Simulation summary

| crystal | system | method | remark | result |
|---|---|---|---|---|
| CCHCHCC* → CCHCHC* + C* on Ru(10-11) | - | harmonic transition-state theory on optB88-vdW//rev-vdW-DF2 | the same calculation in rev-vdW-DF2 missed its lab check on barriers | log10(k1/s⁻¹), forward step, T = 200 °C 3.5; log10(k1/s⁻¹), forward step, T = 300 °C 5.1; log10(k1/s⁻¹), forward step, T = 400 °C 6.3; log10 of the reverse reaction rate per site in s⁻¹ at unit coverages and 300 °C -3.3 |
| formation of cyclo[CCCH2CHCHCHCH2CH]* and H* from cyclo[CCCH2CH2CHCHCH2CH]* on the Rh(211) facet | - | harmonic transition-state theory on rev-vdW-DF2 | this method missed its lab check on barriers | log10(k1/s⁻¹), forward step, T = 200 °C 7.3; log10(k1/s⁻¹), forward step, T = 300 °C 8.3; log10(k1/s⁻¹), forward step, T = 400 °C 9.0; log10 of the reverse reaction rate per site in s⁻¹ at unit coverages and 300 °C 6.2 |
| decomposition of surface-bound CFO to surface-bound CO and fluorine adatom on W(110) | - | harmonic transition-state theory on RPBE//rev-vdW-DF2 | - | log10(k1/s⁻¹), forward step, T = 200 °C 9.9; log10(k1/s⁻¹), forward step, T = 300 °C 10.4; log10(k1/s⁻¹), forward step, T = 400 °C 10.8; log10 of the reverse reaction rate per site in s⁻¹ at unit coverages and 300 °C -1.3 |
| the reaction CH3CH(C)NCHCNCCH2* + O* → CH3CH(C)NCHCNCCH* + OH* on Ni(111) | - | harmonic transition-state theory on rev-vdW-DF2 | this method missed its lab check on barriers | log10 of the forward reaction rate per site in s⁻¹ at unit coverages and 200 °C 4.9; log10 of the forward reaction rate per site in s⁻¹ at unit coverages and 300 °C 6.4; log10 of the forward reaction rate per site in s⁻¹ at unit coverages and 400 °C 7.5; log10 of the reverse reaction rate per site in s⁻¹ at unit coverages and 300 °C 6.8 |
| elementary step CH3CH2CH2C* + * → CH3CH2CHC* + H* on tetragonal WSi2(112) with Si termination | - | harmonic transition-state theory on optB88-vdW//rev-vdW-DF2 | the same calculation in rev-vdW-DF2 missed its lab check on barriers | log10(k1/s⁻¹), forward step, T = 200 °C 2.8; log10(k1/s⁻¹), forward step, T = 300 °C 4.6; log10(k1/s⁻¹), forward step, T = 400 °C 5.9; log10 of the reverse reaction rate per site in s⁻¹ at unit coverages and 300 °C 5.1 |
| dissociation of adsorbed CH3OH into adsorbed CH3O and H on F-precovered Mo(110) (10.7 F atoms per nm²) | simulation cell of 1.12 nm² in the surface plane | harmonic transition-state theory on rev-vdW-DF2 | this method missed its lab check on clean surfaces' barriers; the layer rearranges into a lower form than its reference; the layer has a lower arrangement that the search missed; the barrier may be too high, as the path starts above the reactants' lowest state; counts from the reactant's rearranged layer; the top may be too high, as its layer is in a higher form than the reactant's | log10(k1/s⁻¹), forward step, T = 200 °C 7.2; log10(k1/s⁻¹), forward step, T = 300 °C 8.3; log10(k1/s⁻¹), forward step, T = 400 °C 9.1 |
| C6* (ring) → C6* (chain) on Ir(111) | chain-C6: a chain of bare carbon atoms, ring-C6: a ring of bare carbon atoms | harmonic transition-state theory on RPBE//rev-vdW-DF2 | - | log10(k1/s⁻¹), forward step, T = 200 °C -0.8; log10(k1/s⁻¹), forward step, T = 300 °C 1.8; log10(k1/s⁻¹), forward step, T = 400 °C 3.6; log10 of the reverse rate constant in s⁻¹ at 300 °C -1.6 |
| reaction Cu(cod)* → Cu* + cod* on Cu(111) | cod: 1,5-cyclooctadiene | harmonic transition-state theory on r2SCAN+rVV10//rev-vdW-DF2 | the same calculation in rev-vdW-DF2 missed its lab check on barriers | log10(k1/s⁻¹), forward step, T = 200 °C 2.4; log10(k1/s⁻¹), forward step, T = 300 °C 4.3; log10(k1/s⁻¹), forward step, T = 400 °C 5.6; log10 of the reverse reaction rate per site in s⁻¹ at unit coverages and 300 °C 11.8 |
| the reaction SiH2CH3* → SiHCH3* + H* on Si-terminated PtSi(011) (axes b < a < c) | - | harmonic transition-state theory on rev-vdW-DF2 | this method missed its lab check on barriers | log10(k1/s⁻¹), forward step, T = 200 °C 5.6; log10(k1/s⁻¹), forward step, T = 300 °C 6.7; log10(k1/s⁻¹), forward step, T = 400 °C 7.5; log10 of the reverse reaction rate per site in s⁻¹ at unit coverages and 300 °C 5.0 |
| reaction Ru(Me-amd)(CO)* → Ru(CO)* + Me-amd* on Ru/Si-terminated CsCl-type RuSi(110) | Me-amd: N,N'-dimethylacetamidinate | harmonic transition-state theory on rev-vdW-DF2 | this method missed its lab check on barriers | log10(k1/s⁻¹), forward step, T = 200 °C 3.8; log10(k1/s⁻¹), forward step, T = 300 °C 5.3; log10(k1/s⁻¹), forward step, T = 400 °C 6.4; log10 of the reverse reaction rate per site in s⁻¹ at unit coverages and 300 °C 10.8 |
| the reaction SiF2CH3* → CH3* + SiF2* on Si-terminated hexagonal MoSi2(10-11) | - | harmonic transition-state theory on RPBE//rev-vdW-DF2 | - | log10(k1/s⁻¹), forward step, T = 200 °C 3.7; log10(k1/s⁻¹), forward step, T = 300 °C 5.1; log10(k1/s⁻¹), forward step, T = 400 °C 6.1; log10 of the reverse reaction rate per site in s⁻¹ at unit coverages and 300 °C 3.8 |
| surface reaction CH2OH(a) → CH2(a) + OH(a) on Si-terminated MnP-structured RhSi(011) (axes b < a < c) | - | harmonic transition-state theory on rev-vdW-DF2 | this method missed its lab check on barriers | log10(k1/s⁻¹), forward step, T = 200 °C 8.2; log10(k1/s⁻¹), forward step, T = 300 °C 8.8; log10(k1/s⁻¹), forward step, T = 400 °C 9.3; log10 of the reverse reaction rate per site in s⁻¹ at unit coverages and 300 °C -1.5 |
| reaction Ta(HBr)N* → TaN* + HBr* on N-terminated ε-TaN(10-11) | - | harmonic transition-state theory on RPBE//rev-vdW-DF2 | further bonds break past the saddle | log10(k1/s⁻¹), forward step, T = 200 °C 2.2; log10(k1/s⁻¹), forward step, T = 300 °C 4.0; log10(k1/s⁻¹), forward step, T = 400 °C 5.3; log10 of the reverse reaction rate per site in s⁻¹ at unit coverages and 300 °C 3.0 |
| step in which adsorbed NbI5 and adsorbed SiI3 react to give adsorbed NbI4 and adsorbed SiI4 on Si-terminated NbSi2(10-12) | - | harmonic transition-state theory on optB88-vdW//rev-vdW-DF2 | the same calculation in rev-vdW-DF2 missed its lab check on barriers; close to its periodic image, so may depend on the cell's size; further bonds break past the saddle | log10 of the forward reaction rate per site in s⁻¹ at unit coverages and 200 °C 7.2; log10 of the forward reaction rate per site in s⁻¹ at unit coverages and 300 °C 8.2; log10 of the forward reaction rate per site in s⁻¹ at unit coverages and 400 °C 8.9 |
| the reaction HCN* → CN* + H* on Si-terminated C49-TiSi2(021) (axes a < c < b) | - | harmonic transition-state theory on rev-vdW-DF2 | this method missed its lab check on barriers | log10(k1/s⁻¹), forward step, T = 200 °C 3.6; log10(k1/s⁻¹), forward step, T = 300 °C 5.3; log10(k1/s⁻¹), forward step, T = 400 °C 6.5; log10 of the reverse reaction rate per site in s⁻¹ at unit coverages and 300 °C 7.8; log10 of the reaction probability per gas-surface collision at 300 °C 0.0 |
| cleavage of CH2OH* into CH2* and OH* on IrSi(011) terminated by Si (axis convention b < a < c) | - | harmonic transition-state theory on optB88-vdW//rev-vdW-DF2 | the same calculation in rev-vdW-DF2 missed its lab check on barriers | log10(k1/s⁻¹), forward step, T = 200 °C 12.6; log10(k1/s⁻¹), forward step, T = 300 °C 12.7; log10(k1/s⁻¹), forward step, T = 400 °C 12.7; log10 of the reverse reaction rate per site in s⁻¹ at unit coverages and 300 °C 0.2 |
| reaction Cu(C2H5)* → Cu* + C2H5* on Al-terminated θ-CuAl2(001) | - | harmonic transition-state theory on rev-vdW-DF2 | this method missed its lab check on barriers | log10(k1/s⁻¹), forward step, T = 200 °C 8.2; log10(k1/s⁻¹), forward step, T = 300 °C 8.9; log10(k1/s⁻¹), forward step, T = 400 °C 9.3 |